Ca₃Pt₇Au₂ (R-3m) by r²SCAN (remark: metallic, and in good metals electrons carry most of the heat) → ratio of bulk modulus to shear modulus 2.83, longitudinal sound velocity 4.01 km s⁻¹, speed of sound (transverse waves) 1.97 km s⁻¹, average acoustic velocity 2.21 km s⁻¹, Debye temperature 247 K, minimum lattice contribution to the thermal conductivity 0.62 W/m·K
BaS₂F₁₀ (C2/c) by r2SCAN+rVV10 shifted to the HSE06 gap → n(0) 1.56, electronic contribution to the dielectric constant 2.45, refractive index n (λ = 589 nm) 1.58, Δn(λ → ∞) 0.096, double refraction for 589 nm light 0.104, V_d 54
LaMg₁₁Ag (C2/m) by r²SCAN → ⟨V_Bader⟩(La) 29.7 Å³, ⟨V_Bader⟩(Mg) 15.8 Å³, ⟨V_Bader⟩(Ag) 63.7 Å³
CaYNi₂Si₄ (Amm2) by r²SCAN → Ni–Si nearest-neighbor distance 2.24 angstrom, Ca–Si nearest-neighbor distance 3.02 angstrom, Y–Ni nearest-neighbor distance 3.03 angstrom